DFT results

compound & functional & energy relative to the P63mc (form 1) structure [meV/atom] \\
\hline
21R-silicon carbide & SevenNet-0 (machine-learned potential) & 0.24 \\